First-principles data

* vacancy-compensated Ba-doped ZrO2 in the antipolar Pbca structure, 3.12% Ba on cation sites, 1.56% V_O on O sites, coherent with the (111) plane of the polar phase at -1% biaxial strain, in its own most stable orientation, one SQS supercell (Zr31BaO63): HSE06 on r2SCAN+rVV10 geometries (remark: not checked against measurements) top of the occupied states relative to that of the polar orthorhombic Pca2_1 film, anion-aligned -0.08 eV, conduction band minimum relative to that of the polar Pca21 film (aligned at the anions) -0.03 eV
* vacancy-compensated Mg-doped ZrO2 in the antipolar Pbca structure, 3.12% Mg on cation sites, 1.56% V_O on O sites, coherent with the (111) plane of the polar phase at +3% biaxial strain, in its own most stable orientation, one SQS supercell (Zr31MgO63): HSE06 on r2SCAN+rVV10 geometries (remark: not checked against measurements; the polar phase is strongly distorted) top of the occupied states relative to that of the polar orthorhombic Pca2_1 film, anion-aligned -0.03 eV, conduction band minimum relative to that of the polar Pca21 film (aligned at the anions) -0.12 eV
* monoclinic HfO2 (P21/c), εxx = εyy = -3% referred to the polar phase's (111) plane, this phase's own lowest-energy orientation: HSE06 on r2SCAN+rVV10 geometries (remark: not checked against measurements; the monoclinic phase is strongly distorted) top of the occupied states relative to that of the polar orthorhombic Pca2_1 film, anion-aligned -0.11 eV, conduction band minimum relative to that of the polar Pca21 film (aligned at the anions) 0.00 eV
* Al-substituted m-phase ZrO2 (P21/c) with an Al cation fraction of 6.25% and a compensating O-vacancy fraction of 1.56%, coherent with the (111) plane of the polar phase at +2% biaxial strain, in its own most stable orientation, one SQS supercell (Zr30Al2O63): HSE06 on r2SCAN+rVV10 geometries (remark: not checked against measurements; the polar phase is strongly distorted) top of the occupied states relative to that of the polar orthorhombic Pca2_1 film, anion-aligned -0.08 eV, conduction band minimum relative to that of the polar Pca21 film (aligned at the anions) 0.15 eV
* Mg-substituted m-phase HfO2 (P21/c) with a Mg cation fraction of 3.12% and a compensating O-vacancy fraction of 1.56%, coherent with the (111) plane of the polar phase at -1% biaxial strain, in its own most stable orientation, one SQS supercell (Hf31MgO63): HSE06 on r2SCAN+rVV10 geometries (remark: not checked against measurements; the monoclinic phase is strongly distorted) top of the occupied states relative to that of the polar orthorhombic Pca2_1 film, anion-aligned -0.03 eV, conduction band minimum relative to that of the polar Pca21 film (aligned at the anions) 0.20 eV
* antipolar orthorhombic (Pbca) ZrO2 doped with 6.25 cat.% Si, coherent with the (111) plane of the polar phase at -1% biaxial strain, in its own most stable orientation, one SQS supercell (Zr30Si2O64): HSE06 on r2SCAN+rVV10 geometries (remark: not checked against measurements) top of the occupied states relative to that of the polar orthorhombic Pca2_1 film, anion-aligned 0.06 eV, conduction band minimum relative to that of the polar Pca21 film (aligned at the anions) -0.29 eV
* calcium-doped HfO2 in the polar Pca2_1 phase, Ca on 3.12% of cation sites with compensating V_O on 1.56% of O sites, coherent with the (001) plane of the polar phase at +3% biaxial strain, in its own most stable orientation, one SQS supercell (Hf31CaO63): HSE06 on r2SCAN+rVV10 geometries (remark: not checked against measurements) top of the occupied states relative to that of the polar orthorhombic Pca2_1 film, anion-aligned -0.09 eV, conduction band minimum relative to that of the polar Pca21 film (aligned at the anions) 0.06 eV
* vacancy-compensated Sc-doped Hf0.5Zr0.5O2 in the antipolar Pbca structure, 6.25% Sc on cation sites, 1.56% V_O on O sites, coherent with the (111) plane of the polar phase at -1% biaxial strain, in its own most stable orientation, one SQS supercell (Hf15Zr15Sc2O63): HSE06 on r2SCAN+rVV10 geometries (remark: not checked against measurements) top of the occupied states relative to that of the polar orthorhombic Pca2_1 film, anion-aligned -0.10 eV, conduction band minimum relative to that of the polar Pca21 film (aligned at the anions) -0.03 eV
* antipolar orthorhombic (Pbca) Hf0.5Zr0.5O2 doped with 6.25 cat.% Ti, coherent with the (111) plane of the polar phase at +1% biaxial strain, in its own most stable orientation, one SQS supercell (Hf15Zr15Ti2O64): HSE06 on r2SCAN+rVV10 geometries (remark: not checked against measurements) top of the occupied states relative to that of the polar orthorhombic Pca2_1 film, anion-aligned -0.07 eV, conduction band minimum relative to that of the polar Pca21 film (aligned at the anions) -0.16 eV